Pm-3m HoTl(100) on Fm-3m NaCl(100) by r2SCAN+rVV10 => shortest distance across 2.75 Å, interface dipole 1.66 eV
WN (10-12) (P-6m2)/GdInO3 (10-10) (P6_3cm) by r2SCAN+rVV10 => shortest distance across 1.84 Å, interface dipole 1.50 eV
interface of Si0.125Ge0.875 with Si0.53125Ge0.46875 (substrate: Si0.25Ge0.75(110)) by HSE06 + SOC => electron barrier from the first layer into the second -0.189 eV, hole barrier from the first layer into the second 0.318 eV, computed first layer's gap 0.826 eV, computed second layer's gap 0.955 eV
BeSe (110) (F-43m)/VFeSb (110) (F-43m) junction by r2SCAN+rVV10 with HSE06 band edges => valence offset (film less substrate) -0.943 eV, conduction offset (film less substrate) 0.947 eV
Fm-3m Pt(110) on Amm2 La4O4Se3(100) by r2SCAN+rVV10 with HSE06 band edges (remark: this method failed a lab check: a barrier's change between two metals on one substrate) => electron barrier 0.695 eV, hole barrier 1.53 eV
Au (111) (Fm-3m)/Lu2WO6 (001) (P2/c), coincidence cell 4 by r2SCAN+rVV10 => shortest distance across 2.19 Å, interface dipole 0.484 eV
Na (110) (Im-3m)/ZrW2 (111) (Fd-3m) by r2SCAN+rVV10 => work of separation 1.66 J/m², shortest distance across 2.99 Å, contact potential -2.17 eV
Pca21 ZrO2(100) on Fm-3m Cs2PtCl6(100) by r2SCAN+rVV10 with HSE06 band edges => valence offset (film less substrate) -0.896 eV, conduction offset (film less substrate) 1.45 eV
Cu6Sn5 (001) (C2/c)/Ta (110) (Im-3m) by r2SCAN+rVV10 => work of separation 3.28 J/m², shortest distance across 2.53 Å, contact potential -0.530 eV
Ni3P (100) (I-4)/Si (100) (Fd-3m), coincidence cell 2 by r2SCAN+rVV10 => shortest distance across 2.24 Å, interface dipole 0.0453 eV
BiClTe/SnSb2Te4 heterobilayer by r2SCAN+rVV10 with HSE06 band edges (remark: this method failed a lab check: barrier for holes) => hole barrier from the lower sheet into the upper 0.956 eV
GaP (111)A (F-43m)/GaAs (111)B (F-43m), coincidence cell 4 by r2SCAN+rVV10 => work of separation 2.66 J/m², shortest distance across 2.39 Å, interface dipole -0.343 eV
NdAlO3 (10-14) (R-3c)/CuInS2 (110) (I-42d) by r2SCAN+rVV10 => work of separation 0.836 J/m², shortest distance across 2.02 Å, interface dipole -1.07 eV
AlInAs2 (001) (P-4m2) [zincblende (100)]/LaSF (001) (P4/nmm) by r2SCAN+rVV10 => work of separation 0.929 J/m², shortest distance across 2.80 Å, interface dipole -0.0395 eV
CaPdF6 (01-12) (R-3)/BaAl2O4 (0001) (P6_322) junction, coincidence cell 2 by r2SCAN+rVV10 with HSE06 band edges => valence offset (film less substrate) -2.44 eV, conduction offset (film less substrate) -3.63 eV
In (101) (I4/mmm)/LaSF (101) (P4/nmm), coincidence cell 3 by r2SCAN+rVV10 => shortest distance across 2.60 Å, interface dipole -0.321 eV